Q: What does r2SCAN+rVV10 give for a C atom (in a molecule with no bond to the surface; bonded to 2 O and C) of intact adsorbed acetic acid on SiO2(101) (α-cristobalite, OSiMe3: 2.4 nm⁻², OH: 2.4 nm⁻²) (coverage = 0.61/nm2) (remark: one of several forms of this termination; at best metastable, as a reacted form is lower)?
A: The shortest bond length C-O is 1.22 Å, the longest bond length C-O is 1.33 Å, the bond length C-C is 1.50 Å and the height above the adsorbate-free surface's top heavy atom is -0.9 Å.

Q: What does B3LYP-D4/C-PCM give for the hydrolytic scission of the Si–N linkage of Si(NHSiH3)2(OH)-NHSiH3, a molecular model of silicon nitride, facilitated by F⁻ in aqueous medium (associative attack at 1 molar etchant, with 3 more water molecules included explicitly) (remark: this method missed its lab check; ωB97M-V's Si-N barriers are far below those from measured etch rates)?
A: The Gibbs energy rise at 25 °C (between the two points that set ωB97M-V's barrier) is 99.0 kJ/mol.

Task: estimate the DFT-PBEsol result for Pt_Si in tetragonal WSi2 (I4/mmm) (remark: not checked against measurements).
Answer: formation energy relative to that of Pt's most stable site (extreme W-rich limit, where a native defect costs no energy) 0.00 eV, formation energy relative to that of Pt's most stable site (extreme Si-rich limit, where a native defect costs no energy) 4.03 eV and formation energy relative to that of Pt's most stable site (chemical potentials midway between their two extremes) 0.08 eV

Q: What does RPBE give for Ta(110)?
A: The work function is 4.65 eV.

Q: What does r2SCAN+rVV10 give for the etch step (*Si)2(*SiH)Si(NH2) + HF(g) → (*Si)2SiF(NH2) + *SiH2 (HF breaking the Si-Si dimer bond) on hydrogen-passivated Si(100)-2×1 surface with one hydrogen atom on each dimer atom (computational cell spanning 1.18 nm² in the surface plane) (remark: its k-points omit Γ, so the gap may be too wide)?
A: The highest occupied level of the slab (before the step, relative to vacuum) is -4.96 eV and the lowest unoccupied level of the slab (before the step, relative to vacuum) is -3.28 eV.

Q: What does r2SCAN+rVV10//rev-vdW-DF2 give for an adlayer of CH3 on Al-terminated θ-CuAl2(001) (1.46 nm² cell) (remark: not checked against measurements)?
A: The mean adsorption energy per adsorbate (negative if bound) (0.7 per nm²) is -2.11 eV, the mean adsorption energy per adsorbate (negative if bound) (2.7 per nm²) is -2.12 eV, the mean adsorption energy per adsorbate (negative if bound) (5.5 per nm²) is -2.16 eV, the mean adsorption energy per adsorbate (negative if bound) (8.2 per nm²) is -2.06 eV and the mean adsorption energy per adsorbate (negative if bound) (9.6 per nm²) is -1.92 eV.

Task: estimate the DFT-PBEsol result for diffusion of the interstitial C in bulk CsCl-type RuAl (remark: not checked against measurements).
Answer: migration barrier 1.73 eV

Q: What does scalar-relativistic MP2 give for a two-atom system of uncharged Cl and Hg in free space (vs. E_cm, classical scattering on the repulsive part of V(r), lowest state found) (remark: not checked against measurements)?
A: The momentum-transfer cross section (at 100 eV) is 4.35 Å², the momentum-transfer cross section (at 300 eV) is 2.71 Å² and the momentum-transfer cross section (at 1000 eV) is 1.48 Å².

Task: estimate the r2SCAN molecular dynamics result for the recoil ejection of Al from the surface of bare α-Al2O3(0001) (kick along the outward normal to the Al atom, which has 6 Al-O bonds to the surface and lies 1.01 Å below the highest atom, 1.37 nm² cell at 0 K, one trajectory after a recoil of 25.2 eV).
Answer: greatest force pulling the Al back 6.95 eV/Å, rise of the Al at the greatest force 2.24 Å, angle of its flight from the normal (as the Al comes clear) 0 degrees, kinetic energy of its lateral motion (as the Al comes clear) 0.00 eV, kinetic energy of the slab (as the Al comes clear) 2.35 eV and largest displacement in the slab (as the Al comes clear) 1.83 Å

Q: What does hybrid DFT (HSE06) give for Al on Hf's site next to a vacancy of O in monoclinic HfO2 (P21/c) (charge +2, spin 1/2, on the O site with 3 Hf at a mean 2.08 Å, about C1 symmetry, nucleus: O with 3 Hf at 2.02 to 2.21 Å, 2.56 Å from the atom with the most spin)?
A: The principal ¹⁷O hyperfine value (smallest in size) is -5.72 MHz, the principal ¹⁷O hyperfine value (middle in size) is -6.09 MHz, the principal ¹⁷O hyperfine value (largest in size) is -34.1 MHz and the core-polarization part of the isotropic ¹⁷O hyperfine coupling is 7.70 MHz.

Q: What does DFT (r2SCAN) give for a Zn atom (bonded to 4 O; 3.00 Å from the defect) at an O vacancy holding one H (charge -1; as H on metal; the missing O was bonded to 2 Ga and 1 Zn; nearest metals Ga at 1.6 Å, Zn at 1.7 Å, Ga at 2.1 Å, Ga at 3.1 Å and Zn at 3.5 Å) in melt-quenched amorphous InGaZnO4 (quench rate 3 K/ps) (remark: such values missed their lab check; a learned potential made the glass; it may ionize in a larger cell; metals trap two of the electrons, and in HSE06 such forms are almost never as stable as charge +1)?
A: The quadrupole coupling C_Q of ⁶⁷Zn is -8.3 MHz and the field-gradient asymmetry η is 0.88.

Task: estimate the rev-vdW-DF2 result for CH3N(CH2)CH2CN(CH3)CH3 on Co(0001).
Answer: shortest bond from adsorbate C to surface Co 1.93 Å, shortest bond from adsorbate N to surface Co 2.01 Å, longest C-N bond length within the adsorbate 1.49 Å and C-C bond length within the adsorbate 1.52 Å

Task: estimate the PBE0-D3(BJ)//ωB97X-D3(BJ) result for the gas-phase ion-pair formation e⁻ + n-C3F7OCF=CF2 → n-C3F7⁺ + CF2CFO⁻ + e⁻ (parent molecule: perfluoro(propyl vinyl ether)) (remark: not checked against measurements).
Answer: thermochemical threshold energy at 0 K 9.18 eV

Q: What does DFT (r2SCAN) give for a Zn atom (bonded to 4 O; 3.18 Å from the defect) at interstitial H (charge -1; as H on metal; nearest metals Zn at 1.6 Å, Zn at 1.9 Å, In at 2.7 Å, Zn at 2.9 Å and Zn at 2.9 Å) in a-In-Zn-O (cation ratio In:Zn = 1:3) (remark: not checked against measurements; a learned potential made the glass; usually not the lowest form at this charge; includes a lasting rearrangement of the glass; without the cell's charged background, about 0.2 eV higher per unit of positive charge; with the core hole its sign may differ)?
A: The initial-state Zn 1s binding-energy shift (relative to its element's mean in the defect-free film) is -0.07 eV and the initial-state Zn 1s binding-energy shift (relative to the same atom without the defect) is 0.14 eV.

Q: What does scalar-relativistic ωB97M-V give for a two-atom system of uncharged Si and V in free space (lowest-energy state found, with respect to the isolated atoms) (remark: not checked against measurements)?
A: The interaction energy (1 Å apart) is 65.89 eV, the interaction energy (1.1 Å apart) is 40.56 eV, the interaction energy (1.2 Å apart) is 25.38 eV, the interaction energy (1.3 Å apart) is 16.02 eV, the interaction energy (1.4 Å apart) is 9.776 eV and the interaction energy (1.5 Å apart) is 5.645 eV.

Q: What does unimolecular rate theory on ωB97M-V//PBE0-D3(BJ) give for gaseous Si(CH3)3(N(CH3)2) (10 Pa partial pressure, N2 buffer gas at 100 Pa) (remark: this method missed its lab check on main-group rates; faster routes may be missing)?
A: The log10 of an upper bound on the total one-step unimolecular decomposition rate in s⁻¹ (100 °C) is -29.4, the log10 of an upper bound on the total one-step unimolecular decomposition rate in s⁻¹ (200 °C) is -19.1, the log10 of an upper bound on the total one-step unimolecular decomposition rate in s⁻¹ (300 °C) is -12.3, the log10 of an upper bound on the total one-step unimolecular decomposition rate in s⁻¹ (400 °C) is -7.6 and the temperature at which an upper bound on the total one-step unimolecular decomposition rate reaches 0.01 s⁻¹ is 575 °C.